DFT results

Task: estimate the r2SCAN result for Ga2BP3 (space group P3m1) (remark: doubtful).
Answer: electron band mass 0.38 m₀

Q: What does PBEsol give for tetragonal Zn2SbBr (space group I-42d, #122)?
A: The electron band mass is 0.09 m₀.

Q: What does PBEsol give for tetragonal BeOsSi (space group I4mm, #107)?
A: The electron band mass is 0.52 m₀.

Q: What does r2SCAN give for Cs2K2CdP2 (space group R-3m)?
A: The electron band mass is 0.32 m₀.

Q: What does HISS give for rhombohedral CdGa4Sb4Se (space group R3m, #160)?
A: The electron band mass is 0.07 m₀.

Task: estimate the r2SCAN result for tetragonal ZrGeO4 (space group I41/amd, #141).
Answer: electron band mass 0.66 m₀

Q: What does AM05 give for tetragonal Sr2PbO4 (space group I4/mmm, #139)?
A: The electron band mass is 0.40 m₀.

Task: estimate the r2SCAN result for orthorhombic GaTaO4 (space group Cmmm, #65).
Answer: electron band mass 0.66 m₀

Q: What does PBEsol give for triclinic CaMg3As2N6 (space group P1, #1)?
A: The electron band mass is 0.28 m₀.

Task: estimate the rVV10 result for InAl2GaTeSe3 (space group Cm).
Answer: electron band mass 0.13 m₀

Task: estimate the r2SCAN result for orthorhombic AgAuCuTaTe4 (space group P222, #16).
Answer: electron band mass 0.86 m₀

Task: estimate the r2SCAN result for triclinic Al6AsP3Sb2 (space group P1, #1).
Answer: electron band mass 0.33 m₀

Task: estimate the r2SCAN+SOC result for tetragonal ordered Ga0.8Al0.2Sb0.8As0.2 (space group I-4m2, #119).
Answer: electron band mass 0.04 m₀

Task: estimate the PBEsol result for Ge4STe3 (space group C2/m) (remark: doubtful: the gap is so narrow that the bands may be inverted).
Answer: electron band mass 0.04 m₀

Q: What does r2SCAN give for orthorhombic MgHg2Se2Te (space group Imm2, #44)?
A: The electron band mass is 0.05 m₀.

Task: estimate the PBEsol+D3(BJ) result for tetragonal Rb2Ca2SbBi (space group P4mm, #99).
Answer: electron band mass 0.20 m₀

Task: estimate the r2SCAN result for monoclinic Cd2Hg3ZnS6 (space group Cm, #8).
Answer: electron band mass 0.09 m₀

Q: What does r2SCAN give for tetragonal ordered Zn0.25Cd0.25Hg0.5Te (space group P-42m, #111)?
A: The electron band mass is 0.03 m₀.

Task: estimate the PBEsol result for orthorhombic BaNb2O6 (space group Pbam, #55).
Answer: electron band mass 0.92 m₀

Q: What does PBEsol give for Pb2Zn2S3Se (space group P3m1)?
A: The electron band mass is 0.38 m₀.

Task: estimate the optB86b-vdW result for tetragonal ordered In0.4Ga0.2Al0.4Sb (space group I-4m2, #119) (remark: doubtful: the gap is so narrow that the bands may be inverted).
Answer: electron band mass 0.02 m₀

Task: estimate the mBJ result for tetragonal ScSb2O4Cl (space group P4/mmm, #123).
Answer: electron band mass 0.33 m₀

Task: estimate the vdW-DF3-opt1 result for Rb2YGaBr6 (space group R-3) (remark: doubtful).
Answer: electron band mass 0.85 m₀

Task: estimate the r2SCAN+D3(BJ) result for monoclinic BiSbSe2Te (space group P21/m, #11).
Answer: electron band mass 0.15 m₀